Relaxed structures from a DFT study of an ordered monolayer of the amine C4H11N (R-NH2 → RNH2*, R = butyl) on bare MgO(100)

They can include metastable forms, forms that only their symmetry keeps from distorting, and reference structures, such as a clean host or a free molecule. Many lattices were held, and may come from another functional. Learned potentials proposed many of the starting structures, and made any amorphous part.

A slab (8 C, 22 H, 15 Mg, 2 N and 15 O atoms), relaxed in rev-vdW-DF2 with the first 10 atoms held:
62
Lattice="-5.9328 2.9664 0 -2.9664 -5.9328 0 0 0 30" pbc="T T F"
O -4.468 -4.457 1
Mg -5.951 -2.973 1.04
Mg -2.985 -2.973 1.04
O -7.435 -1.491 1
O -4.468 -1.491 1
O -1.502 -1.491 1
Mg -5.951 -0.007 1.04
Mg -2.985 -0.007 1.04
Mg -0.018 -0.007 1.04
O -4.468 1.476 1
Mg -4.461 -4.446 3.136
O -5.955 -2.97 3.135
O -2.986 -0.008 3.133
O -0.017 -0.01 3.132
Mg -4.472 1.47 3.135
O -2.984 -2.974 3.158
Mg -7.434 -1.473 3.153
Mg -4.466 -1.492 3.153
Mg -1.505 -1.51 3.155
O -5.95 -0.006 3.163
Mg -5.937 -2.968 5.21
Mg -2.977 -0.016 5.197
Mg -0.026 0.004 5.18
O -4.487 -4.471 5.256
O -7.435 -1.52 5.308
O -4.468 -1.482 5.287
O -1.493 -1.469 5.305
Mg -5.966 -0.032 5.349
O -4.442 1.5 5.291
Mg -3.008 -2.966 5.392
H -5.004 1.184 7.011
H -1.952 -3.833 7.47
H -4.105 -5.027 7.585
N -5.581 0.561 7.62
N -2.847 -3.366 7.682
H -6.328 1.132 8.027
H -3.93 -0.585 8.151
C -3.773 -4.299 8.348
H -2.639 -2.571 8.293
H -4.683 -3.736 8.625
C -4.745 -0.041 8.663
H -5.922 -1.825 8.885
H -8.232 -2.615 9.27
H -4.265 0.722 9.316
H -1.566 -0.799 9.432
C -5.542 -1.008 9.529
C -3.21 -5.027 9.57
H -6.436 -0.488 9.923
C -1.245 -0.064 10.197
H -2.885 -4.291 10.332
H -3.847 -2.101 10.317
H -2.162 0.484 10.477
C -4.746 -1.582 10.7
H -5.969 -3.372 10.946
H -5.708 1.612 11.17
H -4.371 -0.753 11.329
C -0.693 -0.796 11.42
C -5.571 -2.543 11.555
H -1.423 -1.513 11.83
H -6.434 -2.027 12.007
H -0.437 -0.082 12.22
H -4.975 -2.981 12.372

A slab (8 C, 22 H, 15 Mg, 2 N and 15 O atoms), relaxed in rev-vdW-DF2 with the first 10 atoms held:
62
Lattice="-5.9328 2.9664 0 -2.9664 -5.9328 0 0 0 30" pbc="T T F"
O -4.468 -4.457 1
Mg -5.951 -2.973 1.04
Mg -2.985 -2.973 1.04
O -7.435 -1.491 1
O -4.468 -1.491 1
O -1.502 -1.491 1
Mg -5.951 -0.007 1.04
Mg -2.985 -0.007 1.04
Mg -0.018 -0.007 1.04
O -4.468 1.476 1
O -5.949 -2.974 3.133
O -2.985 -2.971 3.133
Mg -7.441 -1.5 3.137
Mg -4.461 -1.483 3.136
O -5.949 -0.006 3.135
Mg -4.469 -4.474 3.151
Mg -1.5 -1.472 3.156
O -2.988 -0.009 3.163
O -0.018 -0.009 3.157
Mg -4.469 1.478 3.155
Mg -5.956 -2.98 5.201
Mg -2.98 -2.987 5.188
Mg -5.956 0.002 5.198
O -4.465 -4.429 5.282
O -7.409 -1.478 5.264
O -4.491 -1.51 5.299
O -1.512 -1.516 5.305
O -4.465 1.47 5.303
Mg -2.964 0.021 5.363
Mg -0.023 0.002 5.378
H -3.979 -1.189 7.059
N -8.687 -2.879 7.646
H -7.789 -1.015 7.578
H -7.83 -3.443 7.702
N -3.317 -0.651 7.661
H -2.541 -1.284 7.878
H -0.527 -0.427 8.135
C -2.563 -4.514 8.241
H -3.531 -3.985 8.169
H -4.844 0.431 8.584
C -3.957 -0.161 8.882
H -5.688 -4.34 9.091
H -4.341 -0.981 9.532
H -7.114 0.453 9.549
H -7.004 -2.044 9.721
C -7.979 -1.521 9.678
C -3.006 0.71 9.697
H -2.068 0.144 9.871
H -2.854 -2.538 10.136
C -1.883 -3.062 10.209
H -2.734 -5.05 10.34
H -4.52 1.698 10.885
C -3.571 1.154 11.045
H -5.279 -3.006 11.247
C -7.311 -0.036 11.65
H -3.829 0.261 11.645
H -6.334 -0.536 11.749
C -5.563 -3.9 11.829
H -1.26 -1.963 11.997
H -4.635 -4.45 12.061
H -2.081 -3.506 12.334
H -5.996 -3.556 12.781

A slab (8 C, 22 H, 15 Mg, 2 N and 15 O atoms), relaxed in rev-vdW-DF2 with the first 10 atoms held:
62
Lattice="-8.8991 5.9328 0 -2.9664 -2.9664 0 0 0 30" pbc="T T F"
O -4.468 -1.491 1
O -1.502 -1.491 1
Mg -5.951 -0.007 1.04
Mg -2.985 -0.007 1.04
Mg -0.018 -0.007 1.04
O -7.435 1.476 1
O -4.468 1.476 1
Mg -8.917 2.96 1.04
Mg -5.951 2.96 1.04
O -7.435 4.442 1
O -2.985 -0.008 3.143
Mg -7.422 1.465 3.138
O -8.915 2.96 3.137
O -5.953 2.964 3.133
Mg -7.443 4.454 3.135
Mg -4.471 -1.489 3.156
Mg -1.506 -1.489 3.156
O -5.952 -0.007 3.152
O -0.017 -0.011 3.158
Mg -4.467 1.473 3.154
Mg -2.989 -0.007 5.214
Mg -8.908 2.961 5.196
Mg -5.947 2.957 5.195
O -4.469 -1.492 5.288
O -7.449 1.495 5.283
O -4.474 1.484 5.292
O -10.396 4.433 5.296
O -7.408 4.424 5.306
Mg -5.961 -0.023 5.363
Mg -0.052 0.002 5.353
H -7.702 5.111 7.213
H -5.317 1.153 7.406
N -5.814 0.277 7.616
N -11.325 2.836 7.616
H -10.85 3.745 7.636
H -7.834 0.769 7.792
H -5.138 -0.361 8.044
H -2.015 0.098 8.528
C -7.002 0.466 8.458
H -4.296 2.45 8.883
H -9.136 4.317 8.857
C -8.887 5.393 8.916
H -6.699 2.49 9.132
H -3.953 -1.634 9.274
C -1.235 0.253 9.3
C -6.881 1.497 9.581
H -11.108 2.523 9.735
H -9.005 1.766 9.826
H -5.996 1.265 10.206
H -3.824 0.512 10.326
C -8.127 1.552 10.464
H -1.977 -1.194 10.725
C -1.767 -0.109 10.687
H -5.336 3.518 10.896
C -3.023 0.674 11.066
H -2.822 1.758 11.099
H -7.928 3.601 11.205
H -0.976 0.07 11.439
C -8.053 2.578 11.594
H -3.411 0.374 12.052
H -8.969 2.563 12.206
H -7.202 2.37 12.265

A slab (4 C, 11 H, 9 Mg, 1 N and 9 O atoms), relaxed in rev-vdW-DF2 with the first 6 atoms held:
34
Lattice="-5.9328 2.9664 0 -2.9664 -2.9664 0 0 0 30" pbc="T T F"
O -4.468 -1.491 1
O -1.502 -1.491 1
Mg -5.951 -0.007 1.04
Mg -2.985 -0.007 1.04
Mg -0.018 -0.007 1.04
O -4.468 1.476 1
Mg -1.513 -1.482 3.144
O -5.953 -0.004 3.141
O -0.017 -0.01 3.14
Mg -4.46 1.466 3.143
Mg -4.468 -1.489 3.159
O -2.982 -0.007 3.157
Mg -5.948 -0.008 5.215
Mg -0.022 -0.012 5.206
O -4.459 -1.489 5.285
O -7.42 1.458 5.315
O -4.482 1.492 5.292
Mg -2.985 0.015 5.369
H -2.613 -1.205 7.517
N -2.925 -0.236 7.648
H -4.995 -0.424 7.69
H -2.172 0.249 8.145
H -4.329 1.976 8.098
C -4.189 -0.146 8.391
H -6.564 1.262 8.829
C -4.419 1.255 8.933
H -4.239 -0.86 9.239
H -2.836 -2.358 9.639
C -5.785 1.395 9.601
H -3.624 1.493 9.663
H -5.926 0.573 10.325
C -5.987 2.727 10.318
H -1.08 -0.147 10.712
H -8.259 -0.132 11.168

A slab (4 C, 11 H, 9 Mg, 1 N and 9 O atoms), relaxed in rev-vdW-DF2 with the first 6 atoms held:
34
Lattice="-5.9328 2.9664 0 -2.9664 -2.9664 0 0 0 30" pbc="T T F"
O -4.468 -1.491 1
O -1.502 -1.491 1
Mg -5.951 -0.007 1.04
Mg -2.985 -0.007 1.04
Mg -0.018 -0.007 1.04
O -4.468 1.476 1
Mg -1.51 -1.481 3.142
O -5.951 -0.007 3.142
O -0.017 -0.008 3.135
Mg -4.458 1.467 3.142
Mg -4.47 -1.49 3.158
O -2.986 -0.008 3.157
Mg -5.95 -0.004 5.221
Mg -0.013 -0.012 5.197
O -4.461 -1.493 5.3
O -7.419 1.465 5.288
O -4.481 1.493 5.295
Mg -3.001 -0.013 5.365
H -1.84 0.651 7.388
N -2.697 0.134 7.628
H -2.373 -1.928 7.676
H -3.315 0.785 8.118
C -2.448 -1.092 8.398
H -6.248 2.055 8.575
H -3.329 -1.285 9.032
C -1.175 -1.111 9.242
H -6.94 -0.283 9.165
C -6.906 0.509 9.936
H -1.199 -0.295 9.99
H -4.726 0.54 10.08
H -7.762 0.313 10.605
C -5.605 0.383 10.726
H -5.509 -0.616 11.181
H -5.553 1.126 11.539

A slab (4 C, 11 H, 9 Mg, 1 N and 9 O atoms), relaxed in rev-vdW-DF2 with the first 6 atoms held:
34
Lattice="-5.9328 2.9664 0 -2.9664 -2.9664 0 0 0 30" pbc="T T F"
O -4.468 -1.491 1
O -1.502 -1.491 1
Mg -5.951 -0.007 1.04
Mg -2.985 -0.007 1.04
Mg -0.018 -0.007 1.04
O -4.468 1.476 1
Mg -1.509 -1.48 3.143
O -5.951 -0.007 3.139
O -0.015 -0.009 3.136
Mg -4.457 1.467 3.142
Mg -4.467 -1.49 3.158
O -2.986 -0.006 3.156
Mg -5.951 -0.007 5.209
Mg -0.016 -0.007 5.204
O -4.466 -1.489 5.296
O -7.416 1.464 5.28
O -4.482 1.491 5.306
Mg -2.981 -0.008 5.37
N -3.017 -0.023 7.671
H -3.132 -2.095 7.784
H -1.514 -1.433 7.937
H -3.992 0.187 7.91
H -2.451 0.77 7.991
C -2.557 -1.283 8.267
H -5.588 2.352 9.715
C -2.666 -1.424 9.785
H -6.974 0.129 9.964
H -3.727 -1.332 10.094
H -2.126 -0.595 10.281
C -8.039 0.199 10.26
C -8.172 -0.021 11.766
H -0.327 0.03 12.082
H -4.813 1.961 12.067
H -7.62 0.747 12.33

A slab (8 C, 22 H, 21 Mg, 2 N and 21 O atoms), relaxed in rev-vdW-DF2 with the first 14 atoms held:
74
Lattice="-8.8991 2.9664 0 -2.9664 -5.9328 0 0 0 30" pbc="T T F"
O -4.468 -4.457 1
Mg -8.917 -2.973 1.04
Mg -5.951 -2.973 1.04
Mg -2.985 -2.973 1.04
O -10.401 -1.491 1
O -7.435 -1.491 1
O -4.468 -1.491 1
O -1.502 -1.491 1
Mg -8.917 -0.007 1.04
Mg -5.951 -0.007 1.04
Mg -2.985 -0.007 1.04
Mg -0.018 -0.007 1.04
O -7.435 1.476 1
O -4.468 1.476 1
Mg -4.476 -4.468 3.146
O -8.918 -2.976 3.138
O -5.952 -2.975 3.134
O -2.987 -2.977 3.139
Mg -10.394 -1.482 3.144
Mg -7.444 -1.483 3.142
Mg -4.456 -1.484 3.143
O -5.95 -0.003 3.139
O -0.017 -0.007 3.141
Mg -7.445 1.471 3.146
Mg -4.459 1.471 3.143
Mg -1.501 -1.492 3.16
O -8.916 -0.007 3.156
O -2.987 -0.006 3.157
Mg -8.919 -2.964 5.218
Mg -5.944 -2.969 5.202
Mg -2.984 -2.976 5.221
Mg -5.95 -0.009 5.2
Mg -0.024 -0.005 5.218
O -7.448 -4.435 5.309
O -4.461 -4.444 5.299
O -10.417 -1.507 5.287
O -7.42 -1.5 5.279
O -4.484 -1.501 5.276
O -1.5 -1.493 5.283
O -7.413 1.492 5.305
Mg -8.938 -0.022 5.378
Mg -2.971 -0.035 5.382
H -3.744 1.131 7.323
H -7.927 0.906 7.391
N -8.65 0.207 7.615
N -3.264 0.272 7.631
H -7.475 -1.501 7.746
H -5.066 -0.75 7.811
H -3.157 -2.372 7.926
H -9.944 -2.012 8.101
H -9.417 0.689 8.094
H -2.433 0.543 8.164
C -8.123 -0.908 8.418
C -4.178 -0.548 8.437
H -8.342 -3.726 8.827
H -5.411 -2.982 8.799
C -3.56 -1.883 8.833
C -9.261 -1.776 8.941
H -3.523 -4.67 9.122
H -7.505 -0.568 9.273
H -4.531 -0.024 9.351
C -4.581 -2.8 9.508
H -2.7 -1.712 9.512
C -8.766 -3.062 9.604
H -9.852 -1.189 9.671
H -7.753 1.902 9.714
C -3.99 -4.132 9.966
H -7.932 -2.826 10.291
H -4.757 -4.786 10.412
H -5.031 -2.278 10.373
C -6.9 2.14 10.372
H -3.205 -3.979 10.725
H -6.537 1.196 10.808
H -10.249 -3.169 11.196

A slab (8 C, 22 H, 21 Mg, 2 N and 21 O atoms), relaxed in rev-vdW-DF2 with the first 14 atoms held:
74
Lattice="-8.8991 2.9664 0 -2.9664 -5.9328 0 0 0 30" pbc="T T F"
O -4.468 -4.457 1
Mg -8.917 -2.973 1.04
Mg -5.951 -2.973 1.04
Mg -2.985 -2.973 1.04
O -10.401 -1.491 1
O -7.435 -1.491 1
O -4.468 -1.491 1
O -1.502 -1.491 1
Mg -8.917 -0.007 1.04
Mg -5.951 -0.007 1.04
Mg -2.985 -0.007 1.04
Mg -0.018 -0.007 1.04
O -7.435 1.476 1
O -4.468 1.476 1
Mg -4.47 -4.452 3.136
O -8.92 -2.972 3.14
O -5.949 -2.977 3.147
O -2.983 -2.979 3.14
Mg -10.398 -1.495 3.136
Mg -1.498 -1.49 3.134
O -8.922 -0.006 3.143
O -2.978 -0.006 3.138
O -0.021 -0.004 3.144
Mg -7.423 -1.482 3.155
Mg -4.481 -1.482 3.152
O -5.952 -0.005 3.154
Mg -7.424 1.466 3.154
Mg -4.478 1.471 3.154
Mg -8.917 -2.974 5.229
Mg -2.973 -2.973 5.222
Mg -8.914 -0.009 5.233
Mg -2.992 -0.012 5.207
Mg -0.014 -0.012 5.239
O -4.468 -4.465 5.328
O -7.414 -4.447 5.286
Mg -5.963 -2.957 5.256
O -10.406 -1.487 5.296
O -7.457 -1.499 5.284
O -4.446 -1.506 5.264
O -1.5 -1.488 5.293
O -7.448 1.491 5.291
Mg -5.952 -0.002 5.407
H -4.934 -4.019 7.34
H -3.501 -2.051 7.45
N -5.847 -0.207 7.629
H -8.921 -3.517 7.782
H -5.941 -1.224 7.773
H -4.878 0.022 7.878
H -7.743 0.618 7.996
N -4.996 -3.336 8.115
H -2.844 -3.506 8.243
C -3.655 -2.75 8.296
C -6.762 0.552 8.501
H -2.324 -0.404 8.675
C -6.229 1.956 8.75
H -11.089 -2.951 8.866
H -9.305 -1.178 8.873
H -5.277 -3.85 8.956
H -8.25 -4.043 9.327
H -1.371 -1.681 9.422
C -10.18 -3.073 9.486
H -6.926 0.047 9.474
C -3.514 -1.956 9.591
C -2.272 -1.059 9.567
H -4.419 -1.336 9.738
C -9.58 -1.704 9.802
H -8.665 -1.807 10.409
H -10.284 -1.066 10.359
H -7.54 2.366 10.421
H -3.467 -2.642 10.459
H -4.189 -5.496 10.768
C -2.116 -0.206 10.825
H -2.994 0.445 10.977
H -2.015 -0.836 11.724

A slab (8 C, 22 H, 21 Mg, 2 N and 21 O atoms), relaxed in rev-vdW-DF2 with the first 14 atoms held:
74
Lattice="-8.8991 2.9664 0 -2.9664 -5.9328 0 0 0 30" pbc="T T F"
O -4.468 -4.457 1
Mg -8.917 -2.973 1.04
Mg -5.951 -2.973 1.04
Mg -2.985 -2.973 1.04
O -10.401 -1.491 1
O -7.435 -1.491 1
O -4.468 -1.491 1
O -1.502 -1.491 1
Mg -8.917 -0.007 1.04
Mg -5.951 -0.007 1.04
Mg -2.985 -0.007 1.04
Mg -0.018 -0.007 1.04
O -7.435 1.476 1
O -4.468 1.476 1
Mg -4.478 -4.461 3.143
O -8.919 -2.972 3.136
O -5.949 -2.975 3.139
O -2.98 -2.972 3.14
Mg -10.398 -1.491 3.128
Mg -7.425 -1.487 3.146
Mg -1.509 -1.482 3.143
O -8.922 -0.006 3.139
O -0.02 -0.008 3.134
Mg -7.424 1.467 3.145
Mg -4.47 -1.473 3.165
O -5.952 -0.007 3.16
O -2.984 -0.011 3.166
Mg -4.471 1.462 3.162
Mg -8.918 -2.974 5.224
Mg -5.953 -2.97 5.215
Mg -2.987 -2.98 5.214
Mg -8.911 -0.021 5.218
Mg -0.005 -0.004 5.202
O -4.451 -4.455 5.274
O -7.43 -4.43 5.302
O -10.403 -1.489 5.291
O -7.452 -1.503 5.276
O -4.463 -1.515 5.311
O -1.48 -1.508 5.324
O -7.451 1.496 5.275
Mg -5.976 0 5.386
Mg -3.004 0.013 5.365
H -1.899 -0.948 7.225
H -8.636 0.455 7.544
H -3.942 -4.786 7.635
N -5.832 -0.031 7.645
N -2.504 -0.253 7.701
H -4.917 0.431 7.695
H -5.669 -1.029 7.822
H -6.163 -3.665 8.026
H -8.106 -1.119 8.164
C -4.659 -5.16 8.383
H -3.087 -0.769 8.367
C -8.184 -0.046 8.421
H -2.05 -3.119 8.48
H -6.801 1.621 8.487
C -6.781 0.524 8.624
C -5.517 -3.993 8.867
H -4.855 -3.141 9.117
H -1.114 0.364 9.238
H -10.36 -1.62 9.278
C -10.47 -0.528 9.4
C -9.111 0.135 9.621
H -7.97 -2.876 9.692
H -6.459 0.337 9.671
H -9.245 1.214 9.826
H -4.052 0.736 9.877
C -6.383 -4.316 10.086
H -2.258 -3.317 10.243
C -7.271 -3.144 10.502
H -8.634 -0.291 10.523
H -6.664 -2.25 10.725
H -5.724 -4.606 10.925
H -7.868 -3.377 11.397

A slab (8 C, 22 H, 21 Mg, 2 N and 21 O atoms), relaxed in rev-vdW-DF2 with the first 14 atoms held:
74
Lattice="-8.8991 2.9664 0 -2.9664 -5.9328 0 0 0 30" pbc="T T F"
O -4.468 -4.457 1
Mg -8.917 -2.973 1.04
Mg -5.951 -2.973 1.04
Mg -2.985 -2.973 1.04
O -10.401 -1.491 1
O -7.435 -1.491 1
O -4.468 -1.491 1
O -1.502 -1.491 1
Mg -8.917 -0.007 1.04
Mg -5.951 -0.007 1.04
Mg -2.985 -0.007 1.04
Mg -0.018 -0.007 1.04
O -7.435 1.476 1
O -4.468 1.476 1
Mg -4.463 -4.465 3.143
O -8.916 -2.976 3.14
O -5.951 -2.973 3.136
O -2.986 -2.972 3.137
Mg -7.442 -1.48 3.146
Mg -4.469 -1.489 3.131
O -5.948 -0.006 3.14
O -2.988 -0.007 3.141
Mg -4.467 1.477 3.131
Mg -10.397 -1.489 3.156
Mg -1.486 -1.495 3.157
O -8.918 -0.01 3.158
O -0.018 -0.006 3.158
Mg -7.45 1.472 3.161
Mg -8.905 -2.984 5.21
Mg -5.948 -2.973 5.224
Mg -2.993 -2.96 5.202
Mg -5.95 -0.01 5.224
Mg -2.99 0.001 5.236
O -4.476 -4.438 5.279
O -10.401 -1.49 5.3
O -7.418 -1.511 5.284
O -4.472 -1.486 5.295
O -1.528 -1.486 5.286
Mg -0.043 -0.024 5.321
O -7.408 1.479 5.294
O -4.464 1.473 5.296
Mg -8.906 -0.021 5.394
H -10.868 -1.983 7.062
H -2.172 -0.646 7.555
H -9.254 1.212 7.574
N -11.5 -2.556 7.664
N -9.002 0.219 7.666
H -7.474 -1.939 7.824
H -3.906 -3.912 7.894
H -6.957 0.521 7.9
H -3.153 0.791 7.907
H -9.796 -0.241 8.122
H -10.9 -3.172 8.222
H -4.378 -1.353 8.408
C -2.629 -0.064 8.379
C -3.416 -4.663 8.541
C -7.783 0.075 8.484
C -7.476 -1.389 8.784
H -8.163 -4.078 9.049
C -3.636 -0.944 9.113
H -6.453 -1.457 9.194
H -2.798 -4.112 9.28
C -1.522 0.475 9.285
H -9.48 -1.956 9.416
H -7.846 0.639 9.44
H -3.133 -1.793 9.606
C -8.439 -2.044 9.776
H -1.038 -0.366 9.823
H -4.172 -0.38 9.894
C -8.107 -3.518 9.998
H -4.93 -4.814 10.067
H -7.081 -3.632 10.385
H -8.4 -1.499 10.738
H -5.826 1.938 10.716
